Simulation summary

TiAg2 [P6/mmm], Cd substituting for Ag, 1 in 18
functional: PBEsol
energy of substitution: -0.2 eV

Nb4AsP3 [Pmm2], Mo substituting for Nb (site 1 of 6), 1 in 16
functional: LDA
remark: doubtful: it includes the strain energy of another functional's geometry
energy of substitution: 0.7 eV

Pt2PdAu9 [P4/mmm], Zn substituting for Au (site 2 of 4), 1 in 18
functional: HSE06
energy of substitution: -1.3 eV

Ruddlesden-Popper Ba2ZrO4 [I4/mmm], Ca substituting for Zr, 1 in 5
functional: PBEsol
energy of substitution: 6.8 eV

Ta3Ni [Pm-3n], Sc substituting for Ta, 1 in 24
functional: rVV10
remark: doubtful: it includes the strain energy of another functional's geometry
energy of substitution: 0.0 eV

rhombohedral Hf2Nb2TiC5 [R3m], substitutional Mn on the Ti site, substitution level 1/4
functional: r2SCAN
remark: doubtful
energy of substitution: 3.0 eV

Ca4Sn2N [I41/amd], O substituting for N, 1 in 4
functional: MACE-MPA-0 (machine-learned potential)
energy of substitution: -3.5 eV

B3 BeSe, substitutional C on the Be site, substitution level 1/27
functional: TM
remark: doubtful: it includes the strain energy of another functional's geometry
energy of substitution: 6.3 eV

orthorhombic Sr3MnN3 [Cmcm], substitutional Pt on the Mn site, substitution level 1/4
functional: rMS-RPBEl
remark: doubtful: it includes the strain energy of another functional's geometry
energy of substitution: 2.0 eV

tetragonal Pt2CuAl [P4/mmm], substitutional Li on the Pt site, substitution level 1/16
functional: PET-OMAD-S (machine-learned potential)
energy of substitution: 0.6 eV

tetragonal LaY2In9 [P4/mmm], substitutional Sc on the Y site, substitution level 1/4
functional: PBEsol
energy of substitution: 0.5 eV

monoclinic TiVW4N6 [Pm], substitutional O on the N site (site 4 of 6), substitution level 1/12
functional: r2SCAN
energy of substitution: -0.1 eV

monoclinic Cd3HgZn2Te6 [Pm], substitutional P on the Te site (next to 1 Cd and 3 Zn), substitution level 1/12
functional: PBEsol
energy of substitution: 1.2 eV

tetragonal Zr5Te4 [I4/m], substitutional B on the Te site, substitution level 1/12
functional: MS1
remark: doubtful: it includes the strain energy of another functional's geometry
energy of substitution: 2.9 eV

trigonal TiMoS2Se2 [P3m1], substitutional Cl on the S site (next to 3 Ti), substitution level 1/8
functional: r2SCAN+D3(BJ)
energy of substitution: -0.6 eV

orthorhombic CaMgNi2In4 [Amm2], substitutional Cd on the Ca site, substitution level 1/4
functional: PBEsol
energy of substitution: 1.5 eV

monoclinic Ga2Al2P3Sb [Pm], substitutional B on the Ga site (next to 3 P and 1 Sb), substitution level 1/8
functional: r2SCAN
energy of substitution: 1.4 eV

B-Ta2O5, substitutional Cd on the Ta site, substitution level 1/8
functional: r2SCAN+rVV10
energy of substitution: 12.6 eV

Pd3Se8 [R-3], Ni substituting for Pd, 1 in 9
functional: PBEsol
remark: doubtful: the cells may differ in a second way, such as a distortion that only some of them made, so their differences needn't come from the stated change
energy of substitution: 0.3 eV

tetragonal KFeAs [P4/nmm], substitutional Co on the Fe site, substitution level 1/8
functional: SevenNet-0 (machine-learned potential)
energy of substitution: -0.6 eV

HfTi3C2As2 [P3m1], Sc substituting for Ti (site 1 of 3), 1 in 12
functional: r2SCAN+SOC
remark: doubtful: it includes the strain energy of another functional's geometry
energy of substitution: 0.2 eV

chalcopyrite ZnSiAs2 [I-42d], Ge substituting for Zn, 1 in 10
functional: MACE-MPA-0 (machine-learned potential)
energy of substitution: 1.0 eV

trigonal Co2AlSi2 [P-3m1], substitutional Sc on the Al site, substitution level 1/9
functional: optB88-vdW
remark: doubtful: it includes the strain energy of another functional's geometry
energy of substitution: 0.3 eV

tetragonal Ta4Ir5 [I4/mmm], substitutional Ag on the Ir site (next to 6 Ir and 6 Ta), substitution level 1/15
functional: r2SCAN
energy of substitution: 2.7 eV